Crystal & System & Theory & Remark & Result \\
\hline
anatase TiO2 (101) (bulk I41/amd, free-standing slab, 6 cation layers) & 2×1 cell, bare faces, 2 yttrium in place of titanium and 1 oxygen vacancy per 39 Å² cell, dopants in the middle layers & one-shot HSE06 on r2SCAN+rVV10 orbitals and geometries & not checked against measurements; one-shot gaps come out too wide in this compound; the k-mesh can miss a band edge & electron affinity of the surface with the higher vacuum level 4.02 eV; electron affinity χ at the face with the lower vacuum level 3.84 eV; computed energy gap (counting any surface states) 4.4 eV \\
unsupported 2-cation-layer (001) slab cleaved from ferroelectric o-HfO2 (Pca21) & polar axis along c, 2 H2O adsorbed on each surface per 26 Å² cell & HSE06 on r2SCAN+rVV10 geometries & not checked against measurements; it may have no barrier to the lower form; sensitive to the arrangement of H; only metastable; the k-mesh can miss a band edge & χ (bulk CBM, P⁺ surface) 0.01 eV; bulk-based EA of the negatively polarized surface 0.44 eV \\
freestanding rutile-type TiO2 (P42/mnm) nanosheet with (100) faces and a thickness of 6 cation layers & 1 O per face swapped for 2 Cl each, both faces, 2×2 cell of area 54 Å² & one-shot HSE06 on r2SCAN+rVV10 orbitals and geometries & not checked against measurements; one-shot gaps come out too wide in this compound; the k-mesh can miss a band edge & Eea relative to the bulk conduction-band edge (mean of both sides) 4.92 eV \\
unsupported 8-cation-layer (011) slab cleaved from ferroelectric o-Hf0.5Zr0.5O2 (Pca21) & polar axis along c, alternating Hf/Zr layers, 3 OH⁻ added to the positive face and 3 H⁺ to the negative face per 1×2 cell (75 Å²) & one-shot HSE06 on r2SCAN+rVV10 orbitals and geometries & not checked against measurements; it may have no barrier to the lower form; sensitive to the arrangement of H; only metastable; the k-mesh can miss a band edge & χ (bulk CBM, P⁺ surface) 1.49 eV; bulk-based EA of the negatively polarized surface 1.68 eV \\
freestanding ZnO thin film with (110) surfaces and 10 cation layers derived from the Fm-3m rocksalt structure & 2×2 slab model with a 51 Å² cross section, 3 H2O added to each of its two faces & r2SCAN+rVV10 & not checked against measurements; sensitive to the arrangement of H; the k-mesh can miss a band edge & Eea relative to the bulk conduction-band edge (mean of both sides) 2.96 eV \\
unsupported 8-cation-layer (011) slab cleaved from ferroelectric o-ZrO2 (Pca21) & bulk P along [001], NH-substituted surfaces (1 O replaced per 38 Å² on each) & r2SCAN+rVV10 & not checked against measurements; it may have no barrier to the lower form; sensitive to the arrangement of H; only metastable; the k-mesh can miss a band edge & χ (bulk CBM, P⁺ surface) 1.20 eV; bulk-based EA of the negatively polarized surface 2.27 eV \\
free-standing Al2O3(-201) (θ parent phase, C2/m, thickness of 6 cation layers) & hkl for a 11.8 × 2.9 × 5.6 Å cell, 2×1 in-plane cell, +4 H2O per face per 41 Å² & r2SCAN+rVV10 & not checked against measurements; some molecules are loosely bound and turn easily; sensitive to the arrangement of H; the k-mesh can miss a band edge & Eea relative to the bulk conduction-band edge (mean of both sides) 1.39 eV \\